r2SCAN run on CuPdSrAsSb (space group Cmme, No. 67), germanium on the arsenic site, sublattice concentration 1/6 finished: electronic density of states near the Fermi level (within about 0.4 eV) = 0.391 states/eV per atom
HSE06 run on Cu₂Ca₂AsSb (space group P6̄m2, No. 187), (112̄0) surface plane, 8.6 Å thick finished: EA = 2.98 eV
HISS run on RuRb₂I₆ (space group Fm3̄m, No. 225), (111) surface plane, 6.4 Å thick finished: EA = 4.63 eV
mBJ run on Ga₂Cu₂TeS₃ (space group C2, No. 5) finished: theoretical VBM–CBM gap = 1.34 eV
r2SCAN run on Ag₂SiSe₃ (space group P2₁/c, No. 14), (010) surface plane, 10.3 Å thick finished: theoretical direct band gap = 1.882 eV
r2SCAN+SOC run on Ir₃Hf₂Mg (space group P4/mmm, No. 123), (101) surface plane, 9.0 Å thick finished: workfunction = 3.70 eV
r2SCAN run on RhNi (space group I41/amd), neutral Ni vacancy, 36-atom cell finished: electronic density of states near the Fermi level (within about 0.4 eV) = 1.546 states/eV per atom
PET-MAD-S 1.6+D3(BJ) (machine-learned potential) run on hafnium diselenide (space group R3̄m, No. 166) finished: V/N = 25.4 A^3/atom
HISS run on chalcopyrite zinc silicon phosphide, ruthenium on the silicon site, sublattice concentration 1/10 finished: theoretical width of the largest electronic gap close to EF = 1.869 eV, theoretical E_LUMO − E_HOMO = 1.869 eV; vs experiment: undoped ZnSiP2 (chalcopyrite, I-42d): band gap = 2.15 eV (single crystal, 77 K, pseudodirect, lowest of three valence bands, polarized optical absorption)
PBEsol run on Zn₂Be₂MgS₅ (space group R3m, No. 160) (remark: without LO-TO splitting) finished: ω_max(Γ) = 610 cm-1
optPBE-vdW run on AlInScY (space group P4mm, No. 99), mercury on the indium site, sublattice concentration 1/8 (remark: doubtful: it includes the strain energy of another functional's geometry) finished: substitutional energy = -0.01 eV
WC run on Zn₂MgTe₃ (space group I4̄m2, No. 119), (100) surface plane, 4.4 Å thick finished: E_vac − E_VBM = 5.58 eV
PBEsol+DMFT run on CuRhSe₄ (space group P2/m, No. 10) finished: largest long-lived d-shell local moment in the paramagnetic state = 0.008 μB, largest instantaneous d-shell moment m_inst = 1.198 μB
HSE06 run on SnCs₂Cl₄Br₂ (space group I4/mmm, No. 139), (100) surface plane, 3.8 Å thick finished: E_vac − E_VBM = 7.52 eV
r2SCAN run on Co₆Ti₂B (space group Fm3̄m, No. 225) (remark: doubtful) finished: electronic density of states near the Fermi level (within about 0.2 eV) = 0.255 states/eV per atom, spin polarization near the Fermi level = -81.76 %, largest on-site spin moment = 0.795 μB
r2SCAN run on PbAgTeF (space group P4/nmm, No. 129) finished: V/N = 22.6 A^3/atom